Calculated properties

formula, functional, remark, lattice thermal conductivity at room temperature [W/mK]
amorphous Fe0.67Co0.18Nb0.08B0.07, r2SCAN meta-GGA, a learned potential made the glass; some cells are partly ordered; this method failed its lab check, 0.93
amorphous Fe0.89Hf0.11, r2SCAN meta-GGA, a learned potential made the glass; some cells are partly ordered; this method failed its lab check, 0.69
amorphous Fe0.43Co0.34B0.15Ta0.08, r2SCAN meta-GGA, a learned potential made the glass; this method failed its lab check, 0.73
amorphous Fe0.65Zr0.15B0.11C0.09, r2SCAN meta-GGA, a learned potential made the glass; this method failed its lab check, 0.76
amorphous Co0.85B0.15, r2SCAN meta-GGA, a learned potential made the glass; this method failed its lab check, 0.98
amorphous Fe57B25Hf18, r2SCAN meta-GGA, a learned potential made the glass; this method failed its lab check, 0.53
amorphous Fe67Y18B15, r2SCAN meta-GGA, a learned potential made the glass; this method failed its lab check, 0.61
amorphous Fe0.61B0.21P0.18, r2SCAN meta-GGA, a learned potential made the glass; this method failed its lab check, 0.77